Calculated properties

r²SCAN+rVV10 predicts that Hf$_{2}$SnO$_{5}$ (P2$_{1}$/c, monoclinic) has a calculated bandgap of 2.5 eV. r²SCAN+U gives Na2LaTi2RuO9 (P-3c1) a B$_{0}$ of 177 GPa. r2SCAN gives the (211) surface of MnCoRhAs (F-43m) a surface energy γ of 1.5 J/m^2. HSE06 predicts that AlPO$_{4}$ (P2$_{1}$, monoclinic) has a calculated bandgap of 6.0 eV. In experiments on AlPO4 (phase not stated), the optical gap is 8.1 eV. r2SCAN predicts that Cu$_{2}$GaGe (P$\bar{3}$m1, trigonal) has a V/N of 15 Å³ per atom. r2SCAN predicts that LaFeGa$_{4}$Ge$_{2}$ (P4/mmm, tetragonal) has a magnetization M of 0.0 μB per atom. r²SCAN+U gives Li$_{3}$Co$_{2}$CrO$_{6}$ (P$\bar{3}$m1, trigonal) a V/N of 8 Å³ per atom. r2SCAN gives Ba$_{4}$TiIr$_{2}$O$_{12}$ (R$\bar{3}$m, rhombohedral) a spin-spiral energy gain over the lowest collinear state of 2.2 meV per magnetic atom and a departure from collinearity between the closest mutually rotated neighbouring moments in the spiral of 74 degrees.